Calculated properties

compound, case, theory, remark, result
amorphous SiO₂ surface bearing 4.1 OH groups per nm², "reaction O-H* + HfCl4 → O-HfCl3* + HCl at a full inhibitor layer of pivalic acid (bound by tBuCOOH + OH* → C5H9O2* + H2O; 2.8 per nm²), less one molecule per cell,, 10 Pa gas pressure, 1.45 nm² cell", transition-state theory on HSE06-D3(BJ)//r2SCAN+rVV10, not checked against measurements; one patch of a glass that a learned potential made; the slab has a lower form; with estimated vibrations, Arrhenius activation energy referenced to the adsorbed state at 250 °C 0.66 eV; log10(k/s⁻¹) from the adsorbed state at 250 °C 6.8; log10(k_−1/s⁻¹) for the reverse step at 250 °C 9.7; k_B T² d ln k_des/dT for the gaseous product at 250 °C 0.32 eV; log10(k_des/s⁻¹) of the gaseous product at 250 °C 12.5; log10 γ (γ = reaction probability per collision) at 250 °C 0.0
"Ru(0001), with a quarter layer of O in hcp hollows (2×2)", "reaction Ru(tmm)(CO)3 → Ru(tmm)(CO)2* + CO* (Ru(tmm)(CO)3 = tricarbonyl(trimethylenemethane)ruthenium), 1.01 nm² cell, gas at 10 Pa", transition-state theory on rev-vdW-DF2//r2SCAN+rVV10, this method missed its lab check on sticking probabilities, "Arrhenius activation energy referenced to the adsorbed state at 250 °C 0.43 eV; log10(k/s⁻¹) from the adsorbed state at 250 °C 9.0; log10(k_−1/s⁻¹) for the reverse step at 250 °C 7.4; log10 of the forward turnover frequency in s⁻¹ at 250 °C, neglecting the reverse reaction 4.2"
amorphous HfO₂ surface bearing 6.7 OH groups per nm², "reaction Hf(NMe2)4 → HfC8H24N4(H)* (in which the surface's O-H bond parts, with what it took from the surface in brackets; Hf(NMe2)4 = tetrakis(dimethylamido)hafnium) at a full inhibitor layer of acetylacetone (enol) (bound by Hacac + OH* → C5H7O2* + H2O; 3.3 per nm²), 10 Pa gas pressure, 1.19 nm² cell", transition-state theory on rev-vdW-DF2//r2SCAN+rVV10, not checked against measurements; one patch of a glass that a learned potential made; with estimated vibrations, "Arrhenius activation energy referenced to the adsorbed state at 250 °C 1.13 eV; log10(k/s⁻¹) from the adsorbed state at 250 °C -2.2; log10(k_−1/s⁻¹) for the reverse step at 250 °C 7.7; log10 of the forward turnover frequency in s⁻¹ at 250 °C, neglecting the reverse reaction -12.2"
β-Si3N4(0001) with 6.0 OH and 6.0 NH per nm², "reaction O-H* + Mo(cht)(CO)3 → O-Mo(CO)3(cht·H)* (Mo(cht)(CO)3 = tricarbonyl(cycloheptatriene)molybdenum), 1.50 nm² cell, gas at 10 Pa", transition-state theory on optB88-vdW//r2SCAN+rVV10, r2SCAN+rVV10 missed its lab check on sticking probabilities; the slab has a lower form; with estimated vibrations, "Arrhenius activation energy referenced to the adsorbed state at 250 °C 1.15 eV; log10(k/s⁻¹) from the adsorbed state at 250 °C 0.5; log10(k_−1/s⁻¹) for the reverse step at 250 °C 3.3; log10 of the forward turnover frequency in s⁻¹ at 250 °C, neglecting the reverse reaction -5.8"
clean copper (111) surface, "reaction Hf(OtBu)4 → C16H35HfO4* + H* (by C-H scission; Hf(OtBu)4 = tetrakis(tert-butoxo)hafnium) at a full inhibitor layer of acetylacetone (enol) (bound by Hacac → C5H7O2* + ½ H2; 2.7 per nm²), 10 Pa gas pressure, 1.48 nm² cell", transition-state theory on rev-vdW-DF2//r2SCAN+rVV10, "not checked against measurements; the inhibitors move aside, over an unknown barrier; with estimated vibrations", Arrhenius activation energy referenced to the adsorbed state at 250 °C 1.32 eV; log10(k/s⁻¹) from the adsorbed state at 250 °C -1.2; log10(k_−1/s⁻¹) for the reverse step at 250 °C 5.3; log10 γ (γ = reaction probability per collision) at 250 °C -18.1
amorphous Al₂O₃ surface bearing 7.2 OH groups per nm², "reaction [C6H5N]H* + AlMe3 → [C6H5N]AlMe2* + CH4 (AlMe3 = trimethylaluminium) at a full inhibitor layer of aniline (bound by aniline + OH* → C6H6N* + H2O; 4.5 per nm²), less one molecule per cell,, 10 Pa gas pressure, 1.11 nm² cell", transition-state theory on rev-vdW-DF2//r2SCAN+rVV10, not checked against measurements; one patch of a glass that a learned potential made; the slab has a lower form; with estimated vibrations, Arrhenius activation energy referenced to the adsorbed state at 250 °C 0.85 eV; log10(k/s⁻¹) from the adsorbed state at 250 °C 1.0; log10(k_−1/s⁻¹) for the reverse step at 250 °C 0.4; log10 γ (γ = reaction probability per collision) at 250 °C -7.9
clean TiN(100), "reaction Ru(chd)(CO)3 → C9H7O3Ru* + H* (by C-H scission, on the surface's metal atoms; Ru(chd)(CO)3 = tricarbonyl(1,3-cyclohexadiene)ruthenium) at a full inhibitor layer of butanethiol (bound by BuSH → C4H9S* + ½ H2; 5.6 per nm²), 10 Pa gas pressure, 1.78 nm² cell", transition-state theory on optB88-vdW//r2SCAN+rVV10, "not checked against measurements; from a constrained structure, not a true saddle; its electronic state is in doubt; the inhibitors move aside, over an unknown barrier; the reference layer relaxed to a lower form; with estimated vibrations", Arrhenius activation energy referenced to the adsorbed state at 250 °C 5.40 eV; log10(k/s⁻¹) from the adsorbed state at 250 °C -39.7
bare W(110), "reaction WCl5 → WCl4* + Cl* at a full inhibitor layer of aniline (bound by aniline → C6H6N* + ½ H2; 2.0 per nm²), 1.48 nm² cell, gas at 10 Pa", transition-state theory on r2SCAN+rVV10, "not checked against measurements; from a constrained structure, not a true saddle; the inhibitors move aside, over an unknown barrier; with estimated vibrations", "Arrhenius activation energy referenced to the adsorbed state at 400 °C 0.72 eV; log10 of the prefactor of the reaction from the adsorbed state in s⁻¹ at 400 °C 13.2; log10(k/s⁻¹) from the adsorbed state at 400 °C 7.8; log10(k_−1/s⁻¹) for the reverse step at 400 °C 5.6; log10 of the forward turnover frequency in s⁻¹ at 400 °C, neglecting the reverse reaction 4.0"
hydroxylated m-ZrO₂(1̄11) with 4.5 bridging OH/nm², "reaction O-H* + HfCl4 → O-HfCl3* + HCl at a full inhibitor layer of ethanol (bound by EtOH + OH* → C2H5O* + H2O; 4.5 per nm²), less one molecule per cell,, 10 Pa gas pressure, 1.33 nm² cell", transition-state theory on optB88-vdW//r2SCAN+rVV10, "not checked against measurements; from a constrained structure, not a true saddle; the true top may be higher; with estimated vibrations", Arrhenius activation energy referenced to the adsorbed state at 250 °C 0.66 eV; log10(k/s⁻¹) from the adsorbed state at 250 °C 6.8; log10 γ (γ = reaction probability per collision) at 250 °C 0.0